Simulation summary

compound	symmetry	case	method	result
Cs2 Ni1 Te3	Cmcm	-	r2SCAN+rVV10	volume 39 Å3/atom
Ga16 In7 N24 Sb1	Pm	(13$\bar{1}$)-oriented surface	r2SCAN meta-GGA	surface energy γ 1.5 J m-2
gadolinium hafnate	Fd$\bar{3}$m	-	HSE06 hybrid DFT	calculated smallest valence-to-conduction band separation at the same k-point 5.04 eV; calculated band gap with SOC 4.97 eV
Ac1 Co1 Si3	I4mm	(103)-oriented surface, spin polarization neglected	r2SCAN meta-GGA	surface energy γ 1.3 J m-2
B2 Na2 O10 Te1 Y2	P2$_{1}$/c	-	r2SCAN meta-GGA	magnetization M 0.0 μB/atom
Al1 Cu1 Ge1 P4 Si1	Pc	neutral Cu-site vacancy	r2SCAN meta-GGA	vacancy-induced change in total magnetic moment 0.00 μB
Rb(HNO3)3(NO3)	R3	-	r2SCAN+rVV10	magnetization M 0.0 μB/atom
Al2 As3 Ga1 Ge2	R3m	(11$\bar{2}$3)-oriented surface	r2SCAN meta-GGA	surface energy γ 1.0 J m-2
zirconium nitride fluoride	P2$_{1}$/c	-	r2SCAN+rVV10	volume 13 Å3/atom
Co2 Fe3 Y1	P6/mmm	-	r2SCAN meta-GGA	K$_{0}$ 138 GPa
B4 N2 O3	Cm	-	r2SCAN meta-GGA	magnetization M 0.0 μB/atom
ZnAu3O4	R-3m	-	r2SCAN+rVV10	formation energy -0.4 eV/atom
Al1 Zn15	P$\bar{6}$m2	-	r2SCAN+rVV10	modulus of rigidity 49 GPa; E 123 GPa
Cd11Zn4AlPTe15	Cm	(110) surface	r2SCAN meta-GGA	surface energy γ 0.3 J m-2
Mo3 Ta2 W4	P4/nmm	-	r2SCAN meta-GGA	energy relative to competing phases 0 meV/atom
Ir16Al16H	I4/mmm	no spin	r2SCAN meta-GGA	ρ$_{calc}$ 13.42 g/cm^3; atomization energy per atom 6.23 eV/atom; DOS at the Fermi level 0.323 per eV per atom